Calculated properties

With BEEF-vdW, we obtain for the (110) face of Sc$_2$SbTe (P4/mmm) (5.8 Å thick film) a density of states within about 0.2 eV of the Fermi level of 0.678 states/eV per atom. Calculations on the (100) surface of Ag2CuInS4 (I-4) (11.2 Å film) with HSE06 yield a density of states within about 0.2 eV of the Fermi level of 0.301 states/eV per atom. With HSE06, we obtain for Rh2Pd3 (R-3m) a density of states within about 0.2 eV of the Fermi level of 1.108 states/eV per atom. With BEEF-vdW, we obtain for the (010) face of Nb$_3$Ag$_2$Se$_6$Te (Amm2) (15.2 Å thick film) a density of states within about 0.2 eV of the Fermi level of 0.239 states/eV per atom. Calculations on MoNiCu (P-6m2) with HSE06 yield a density of states within about 0.2 eV of the Fermi level of 0.282 states/eV per atom and a mean Fermi velocity of 5.981 10⁵ m/s. With r2SCAN+SOC, we obtain for the (100) face of VNb$_2$HfC$_4$ (I4/mmm) (8.9 Å thick film) a density of states within about 0.2 eV of the Fermi level of 0.302 states/eV per atom. Calculations on a (10$\bar{1}$0)-cut slab of Ir$_3$Mg$_2$Sb (approximately 8 Å thick, indexed in the unit cell of the ordered structure) with optB88-vdW yield a density of states within about 0.2 eV of the Fermi level of 0.661 states/eV per atom. With HSE06, we obtain for the (100) surface of Ti2Ni2CuAl5 (P4/mbm) (17.4 Å film) a density of states within about 0.2 eV of the Fermi level of 0.300 states/eV per atom. Calculations on an ultrathin sheet of TaHfTiSe$_6$ (Cm) (1-layer) with r2SCAN+D3(BJ) yield a density of states within about 0.2 eV of the Fermi level of 0.397 states/eV per atom. Calculations on the (10-11) surface of Cu2Ni3Ge2 (R-3m) (10.1 Å film) with HSE12s yield a density of states within about 0.2 eV of the Fermi level of 0.398 states/eV per atom. With rev-vdW-DF2, we obtain for the (001) surface of Sc6Ag5Sn (Immm) (21.7 Å film) a density of states within about 0.2 eV of the Fermi level of 1.034 states/eV per atom. With vdW-DF-cx, we obtain for the (110) surface of full-Heusler TiMn2Ge (Fm-3m) (8.2 Å film) (remark: doubtful) a density of states within about 0.2 eV of the Fermi level of 0.850 states/eV per atom, a spin polarisation near the Fermi level of -49.23 % and a largest spin moment on one atom of 2.277 μB. Calculations on the (11$\bar{2}$0) face of Al$_4$CuNi$_2$ (R$\bar{3}$m) (10.1 Å thick film) with HISS yield a density of states within about 0.2 eV of the Fermi level of 0.272 states/eV per atom. Calculations on the (010) surface of RhCu5 (C2/m) (7.3 Å film) with LDA yield a density of states within about 0.2 eV of the Fermi level of 0.536 states/eV per atom. With PBEsol, we obtain for the (110) surface of Ti3TaNb (C2/m) (12.8 Å film) a density of states within about 0.2 eV of the Fermi level of 1.612 states/eV per atom. With r2SCAN, we obtain for the (110) face of AgPd$_2$Sb (Fm$\bar{3}$m) (6.8 Å thick film) (remark: doubtful) a density of states within about 0.2 eV of the Fermi level of 0.440 states/eV per atom. Calculations on the (110) face of Ba$_3$O$_2$ (I4$_1$md) (8.2 Å thick film) with HSE06 yield a density of states within about 0.2 eV of the Fermi level of 0.402 states/eV per atom. Calculations on RhLaPF (P4/nmm) with LDA yield a density of states within about 0.2 eV of the Fermi level of 0.409 states/eV per atom. With PBEsol, we obtain for the (11$\bar{2}$0) face of Ti$_2$GeN (R$\bar{3}$m) (7.5 Å thick film) a density of states within about 0.2 eV of the Fermi level of 0.695 states/eV per atom. With PBEsol, we obtain for the (100) surface of Co4Ni3 (Immm) (4.9 Å film) a density of states within about 0.2 eV of the Fermi level of 1.289 states/eV per atom, a spin polarisation near the Fermi level of -65.86 % and a largest spin moment on one atom of 1.894 μB. With HSE06, we obtain for the (010) face of Pd$_4$PtMg (Cmmm) (17.4 Å thick film) a density of states within about 0.2 eV of the Fermi level of 0.701 states/eV per atom. With SG4, we obtain for CuMgBa (P4/nmm) a density of states within about 0.2 eV of the Fermi level of 0.770 states/eV per atom. Calculations on the (100) face of SnCuAg$_2$Se$_4$ (I$\bar{4}$) (11.7 Å thick film) with PBEsol yield a density of states within about 0.2 eV of the Fermi level of 0.499 states/eV per atom. With r2SCAN, we obtain for InTi$_2$S (R3m) a density of states within about 0.2 eV of the Fermi level of 0.771 states/eV per atom and a mean Fermi velocity of 2.655 10⁵ m/s.